We ran PET-OMat-S (machine-learned potential) on Be3CdS4 in No. 215 and found that its ΔH_mix relative to CdS (F-43m) and BeS (F-43m) is 111.9 meV atom⁻¹.